First-principles data

* MoSeTe (space group P6₃mc), 2D form, 2-layer slab: r²SCAN (remark: doubtful) ionization energy 5.72 eV
* ZnLiNaTe₂ (space group P3m1), (11-20) surface plane, 13.3 Å slab: LDA ionization energy 5.05 eV
* BiSeI (space group P2₁/m), 2D form, 3-layer slab: HSE06+D3 ionization energy 6.51 eV; vs observed: BiSeI (Pnma): ionisation energy 6.3 eV (approximate; BiOI contamination observed on sample surface)
* Ga5As4Sb (space group I-4), (100) surface, 9.1 Å film: r²SCAN ionization energy 4.80 eV
* ZnCu₂SiSSe₃ (space group Cm), (010) surface plane, 11.5 Å slab: HSE ionization energy 6.05 eV
* NiO₂ (space group P6₃mc), 2D form, 2-layer slab: HSE06+D3 ionization energy 9.71 eV
* NbFeSr₂O₆ (space group P2₁/c), (010) surface plane, 11.1 Å slab: r²SCAN (remark: not the ground state) ionization energy 5.24 eV
* CaBe2N2 (space group I4/mcm), (100) surface, 8.3 Å film: HSE ionization energy 5.53 eV